Computed values

Calculations on a neutral Al self-interstitial (Al_i) in Al5Rh2Hf (I4/mmm) (40-atom cell) with OFR2 yield a density of electronic states g(E) within roughly 0.4 eV on either side of the Fermi level of 0.329 states/eV per atom.
With DFT-PBEsol, we obtain for Al2GaRhSc3Ge2 (Amm2) a density of electronic states g(E) within roughly 0.4 eV on either side of the Fermi level of 0.349 states/eV per atom, a Voigt–Reuss–Hill shear modulus of 78.52 GPa, an E_VRH of 191.2 GPa, a Poisson's ratio (Hill) of 0.218, a longitudinal wave velocity of the polycrystalline aggregate of 6.283 km/s and a polycrystalline transverse sound velocity of 3.775 km/s.
With DFT-PBEsol, we obtain for Nb2WMo4 (Fmm2) a density of electronic states g(E) within roughly 0.4 eV on either side of the Fermi level of 0.575 states/eV per atom.
With DFT-PBEsol, we obtain for an Au-for-Pd substitution (AuPd) (10-fold site) in Pd6Ca2Sb (C2/m) (1 in 24) a density of electronic states g(E) within roughly 0.4 eV on either side of the Fermi level of 0.466 states/eV per atom.
Calculations on an As-for-Si substitution (AsSi) in GaTi6Si (P-6m2) (1 in 6) with DFT (LDA) yield a density of electronic states g(E) within roughly 0.4 eV on either side of the Fermi level of 1.032 states/eV per atom.
With r2SCAN-L, we obtain for ordered Fe3Ga0.5Al0.5 (P4/mmm) a density of electronic states g(E) within roughly 0.4 eV on either side of the Fermi level of 0.523 states/eV per atom, a degree of spin polarisation around E_F of -41.98 % and a maximum local spin moment of 2.432 μ_B.
With LAK, we obtain for Li3NaB4C4 (P-6m2) a density of electronic states g(E) within roughly 0.4 eV on either side of the Fermi level of 0.028 states/eV per atom and an enthalpy of mixing ΔH_mix from the P-6m2 end members NaBC and LiBC of 29.11 meV per atom.
Calculations on Al9Ni2TiPt3 (R3) with WC yield a density of electronic states g(E) within roughly 0.4 eV on either side of the Fermi level of 0.440 states/eV per atom.